Simulation summary

When a C atom (in C2H6ClSi; bonded to 3 H and Si; one of 2 alike) of the adsorbed product of the step O-H* + SiMe3Cl → O-SiMe2Cl* + CH4 on am-SiO2 with a surface OH concentration of 4.1 per nm² (coverage 0.69 × 10¹⁴ cm⁻²) is calculated with r²SCAN ΔSCF on r²SCAN+rVV10 geometries (remark: its lab check passed, but had no case like this; one small patch, and a learned potential made the glass; the surface is metastable, as it has a lower form; the product may have lower forms), the C 1s core-electron binding energy (CEBE) from the adsorbate-free substrate's vacuum level on a scale anchored to one measured line is 290.16 eV.

When a C atom (in C6H7; bonded to H and 2 C; one of 4 alike) of reacted Pt(MeCp)Me3 (split into C8H13Pt (on Si) and CH3 (on Si)) on Si(100)-p(2×2) (clean, buckled dimers) (coverage 0.85 × 10¹⁴ cm⁻²) is calculated with r²SCAN ΔSCF on r²SCAN+rVV10 geometries (remark: its lab check passed, but had no case like this; other products may be lower; less sure, as electrons probably drifted into a level that the hole pulls down), the C 1s core-electron binding energy (CEBE) from the adsorbate-free substrate's vacuum level on a scale anchored to one measured line is 289.36 eV.

When a C atom (bonded to H, O and 2 C) of intact adsorbed AlMe2(OiPr) on bare Mo(110) (coverage 0.89 per nm²) is calculated with PBEsol ΔSCF on r²SCAN+rVV10 geometries (remark: its lab check passed, but had no case like this; at best metastable, as a reacted form is lower), the Fermi-referenced C 1s XPS binding energy calibrated to a single measured peak is 286.29 eV.

When a C atom (bonded to H, 2 C and Pt, and to Al of the surface) of intact adsorbed Pt(MeCp)Me3 on clean α-Al2O3(0001) surface (coverage 0.73 × 10¹⁴ cm⁻²) is calculated with HSE06 ΔSCF on r²SCAN+rVV10 geometries (remark: its lab check passed, but had no case like this), the C 1s core-electron binding energy (CEBE) from the adsorbate-free substrate's vacuum level on a scale anchored to one measured line is 290.19 eV.

When a C atom (bonded to 3 H and N; C-N 1.47 Å; one of 6 alike) of intact adsorbed Ti(NMe2)4 on pristine NiAl (110) facet (coverage 1.08 × 10¹⁴ cm⁻²) is calculated with RPBE ΔSCF on r²SCAN+rVV10 geometries (remark: its lab check passed, but had no case like this), the Fermi-referenced C 1s XPS binding energy calibrated to a single measured peak is 285.39 eV.

When a C atom (in C2H7GaN; bonded to 3 H and C) of the adsorbed product of the step N-GaEt2* + NH3 → N-GaEt(NH2)* + C2H6 (earlier: GaEt3 binds at N-H and loses Et as C2H6) on β-Si3N4 (0001) facet functionalized with NH2 at 6.0/nm² and NH at 6.0/nm² (coverage 0.67 × 10¹⁴ cm⁻²) is calculated with PBEsol ΔSCF on r²SCAN+rVV10 geometries (remark: its lab check passed, but had no case like this; the product may have lower forms), the C 1s core-electron binding energy (CEBE) from the adsorbate-free substrate's vacuum level on a scale anchored to one measured line is 288.89 eV.

We ran r²SCAN ΔSCF on r²SCAN+rVV10 geometries on a C atom (in C12H13Ru; bonded to 2 C and Ru, and to Ru of the surface) of reacted (benzene)(1,3-cyclohexadiene)ruthenium (split into C12H13Ru (on Al and Ru) and H (on Ru)) on pristine RuAl (110) facet (coverage 1.00 × 10¹⁴ cm⁻²) (remark: its lab check passed, but had no case like this; other products may be lower) and found that its Fermi-referenced C 1s XPS binding energy calibrated to a single measured peak is 284.16 eV.

We ran RPBE ΔSCF on r²SCAN+rVV10 geometries on a C atom (in C2H5S; bonded to 2 H, C and S) of reacted EtSH (split into C2H5S (on Si) and H (on Si)) on clean NiSi(010) surface (indexed in Pnma with b as the shortest axis) (coverage 0.89 × 10¹⁴ cm⁻²) (remark: its lab check passed, but had no case like this; the thin slab distorts; the surface is metastable, as it has a lower form; other products may be lower) and found that its Fermi-referenced C 1s XPS binding energy calibrated to a single measured peak is 284.96 eV.

When a C atom (in C6H19N2Si, which has no bond to the surface; bonded to 3 H and Si; C-Si 1.87 Å) of reacted SiMe2(NMe2)2 (turned into C6H19N2Si (with H from the slab, with no bond to the surface)) on Ru(0001)-(1×1)-H with H in all fcc hollows (coverage 0.99 × 10¹⁴ cm⁻²) is calculated with r²SCAN ΔSCF on r²SCAN+rVV10 geometries (remark: its lab check passed, but had no case like this; other products may be lower; a charge-transfer final state, so the main line may lie higher), the Fermi-referenced C 1s XPS binding energy calibrated to a single measured peak is 286.32 eV.

When a C atom (in C6H5CoO; bonded to H, 2 C and Co; one of 5 alike) of the adsorbed product of the step CoCp(CO)2 → Co(C5H5)(CO)* + CO* on pristine tungsten (110) substrate (coverage 0.88 × 10¹⁴ cm⁻²) is calculated with r²SCAN ΔSCF on r²SCAN+rVV10 geometries (remark: its lab check passed, but had no case like this; the product may have lower forms), the Fermi-referenced C 1s XPS binding energy calibrated to a single measured peak is 284.47 eV.

When a C atom (in C3H9Pt; bonded to 3 H and Pt, and to Ti of the surface; one of 2 alike) of reacted Pt(MeCp)Me3 (split into C3H9Pt (on Si and Ti) and C6H7 (on Ti)) on bare C54-TiSi2(001) (coverage 0.64 per nm²) is calculated with PBEsol ΔSCF on r²SCAN+rVV10 geometries (remark: its lab check passed, but had no case like this; the thin slab distorts; the surface is metastable, as it has a lower form; other products may be lower), the Fermi-referenced C 1s XPS binding energy calibrated to a single measured peak is 284.42 eV.

We ran RPBE ΔSCF on r²SCAN+rVV10 geometries on a C atom (bonded to H, 2 C and Y; C-C 1.41 Å, C-Y 2.72 Å; one of 6 alike) of gaseous tris(methylcyclopentadienyl)yttrium (Y(MeCp)3) (isolated molecule) (remark: its lab check passed, but lacked some of these elements) and found that its E_B(C 1s) (E_vac = 0, calibrated to one experimental line) is 289.22 eV and its E_B(C 1s) − E_B(C 1s of C bonded to 4 H in gas-phase CH4) is -1.62 eV.

We ran PBEsol ΔSCF on r²SCAN+rVV10 geometries on a C atom (in C3H9Si; bonded to 3 H and Si; one of 3 alike) of reacted SiMe3(NMe2) (split into C3H9Si (on N) and C2H6N (on Ta)) on clean cubic TaN(100) in a distorted geometry (coverage 0.65 × 10¹⁴ cm⁻²) (remark: its lab check passed, but had no case like this; the thin slab distorts; the surface is metastable, as it has a lower form; the slab is probably too thin, so it may be 0.4 eV off; other products may be lower) and found that its Fermi-referenced C 1s XPS binding energy calibrated to a single measured peak is 284.97 eV.

We ran PBEsol ΔSCF on r²SCAN+rVV10 geometries on a C atom (bonded to 3 H and Cd; one of 2 alike) of gaseous dimethylcadmium (CdMe2) (single molecule in vacuum) (remark: its lab check passed, but lacked some of these elements) and found that its E_B(C 1s) (E_vac = 0, calibrated to one experimental line) is 289.51 eV and its E_B(C 1s) − E_B(C 1s of C bonded to 4 H in gas-phase CH4) is -1.33 eV.

When a C atom (bonded to H and 2 C, and to Ir of the surface; one of 3 alike) of intact adsorbed pyridine on pristine iridium (111) substrate (coverage 0.98 × 10¹⁴ cm⁻²) is calculated with r²SCAN ΔSCF on r²SCAN+rVV10 geometries (remark: its lab check passed, but had no case like this), the Fermi-referenced C 1s XPS binding energy calibrated to a single measured peak is 284.22 eV.

When a C atom (in C4H13HfN2O; bonded to 3 H and N; one of 4 alike) of the adsorbed product of the step O-Hf(NMe2)3* + H2O → O-Hf(NMe2)2(OH)* + HNMe2 (earlier: Hf(NMe2)4 binds at O-H and loses NMe2 as HNMe2) on hydroxylated monoclinic HfO2(-111), with 2.3 terminal OH and 2.3 bridging OH per nm² (coverage 0.76 per nm²) is calculated with r²SCAN ΔSCF on r²SCAN+rVV10 geometries (remark: its lab check passed, but had no case like this; the product may have lower forms), the C 1s core-electron binding energy (CEBE) from the adsorbate-free substrate's vacuum level on a scale anchored to one measured line is 290.28 eV.

We ran RPBE ΔSCF on r²SCAN+rVV10 geometries on a C atom (in C5H5; bonded to H and 2 C, and to Pt of the surface; one of 5 alike) of the adsorbed product of the step RuCp2 → Ru(C5H5)* + C5H5* on pristine platinum (111) substrate (coverage 0.94 × 10¹⁴ cm⁻²) (remark: its lab check passed, but had no case like this; the program warned about the relaxation's electronic state; the product may have lower forms) and found that its Fermi-referenced C 1s XPS binding energy calibrated to a single measured peak is 284.36 eV.

We ran r²SCAN ΔSCF on r²SCAN+rVV10 geometries on a C atom (bonded to 3 H and C; one of 3 alike) of intact adsorbed NEt3 on pristine TiN (100) facet (coverage 0.86 × 10¹⁴ cm⁻²) (remark: its lab check passed, but had no case like this; the hole is probably overscreened in this small cell) and found that its Fermi-referenced C 1s XPS binding energy calibrated to a single measured peak is 286.36 eV.

When a C atom (in C6H5CoO; bonded to H, 2 C and Co; one of 5 alike) of the adsorbed product of the step CoCp(CO)2 → Co(C5H5)(CO)* + CO* on pristine rhodium (111) substrate (coverage 1.01 × 10¹⁴ cm⁻²) is calculated with PBEsol ΔSCF on r²SCAN+rVV10 geometries (remark: its lab check passed, but had no case like this; the product may have lower forms; a charge-transfer final state, so the main line may lie higher), the Fermi-referenced C 1s XPS binding energy calibrated to a single measured peak is 284.31 eV.

When a C atom (in C9H24HfN3; bonded to 3 H and N; one of 3 alike) of the adsorbed product of the step Hf(NEtMe)4 → Hf(NEtMe)3* + NEtMe* on clean monoclinic ZrO2(-111) slab (coverage 0.75 × 10¹⁴ cm⁻²) is calculated with HSE06 ΔSCF on r²SCAN+rVV10 geometries (remark: its lab check passed, but had no case like this; the product may have lower forms), the C 1s core-electron binding energy (CEBE) from the adsorbate-free substrate's vacuum level on a scale anchored to one measured line is 290.61 eV.

When an added C atom (bonded to 1 H at 1.10 Å, 2 O at 1.39 to 1.42 Å and 1 Ga at 2.04 Å; 0.9 Å into the amorphous InGa3Zn2O8 from the interface) at C on O's site with added H (charge +3; 0.7 Å into the amorphous InGa3Zn2O8 from the interface) in a stack of amorphous InGa3Zn2O8 with an amorphous HfO2 overlayer is calculated with PBEsol ΔSCF on HSE06 geometries (remark: atoms' shifts narrowly missed their lab check; one small model of the interface; includes a wider rearrangement of the stack; atoms move off their sites; a lower structure may be missing), the C 1s core-electron binding energy (CEBE) relative to E_v of amorphous InGa3Zn2O8, after one-point calibration to experiment is 285.26 eV.

When a C atom (in C2H3O2; bonded to 3 H and C) of reacted acetic acid (split into C2H3O2 (on Ga) and H (on N)) on pristine GaN (10-10) facet (coverage 1.01 × 10¹⁴ cm⁻²) is calculated with PBEsol ΔSCF on r²SCAN+rVV10 geometries (remark: its lab check passed, but had no case like this; other products may be lower), the C 1s core-electron binding energy (CEBE) from the adsorbate-free substrate's vacuum level on a scale anchored to one measured line is 290.63 eV.

We ran RPBE ΔSCF on r²SCAN+rVV10 geometries on a C atom (in C4H4S; bonded to H and 2 C, and to Co of the surface; C-C 1.43 to 1.45 Å, C-surface Co 2.30 Å) of reacted thiophene (rearranged) on pristine cobalt (0001) substrate (coverage 1.19 × 10¹⁴ cm⁻²) (remark: its lab check passed, but had no case like this; other products may be lower) and found that its Fermi-referenced C 1s XPS binding energy calibrated to a single measured peak is 284.54 eV.

When a C atom (bonded to 3 C and Mg; one of 2 alike) of gaseous bis(ethylcyclopentadienyl)magnesium (Mg(EtCp)2) (single molecule in vacuum) is calculated with PBEsol ΔSCF on r²SCAN+rVV10 geometries (remark: its lab check passed, but lacked some of these elements), the E_B(C 1s) (E_vac = 0, calibrated to one experimental line) is 289.95 eV and the E_B(C 1s) − E_B(C 1s of C bonded to 4 H in gas-phase CH4) is -0.89 eV.

We ran PBEsol ΔSCF on r²SCAN+rVV10 geometries on a C atom (bonded to 2 H, N and C) of intact adsorbed (3-dimethylaminopropyl)dimethylindium on bare amorphous InGaZnO4 (coverage 0.86 per nm²) (remark: its lab check passed, but had no case like this; one small patch, and a learned potential made the glass; partly dissociated, with a bond stretched by over 18%; at best metastable, as a reacted form is lower) and found that its C 1s core-electron binding energy (CEBE) from the adsorbate-free substrate's vacuum level on a scale anchored to one measured line is 292.24 eV.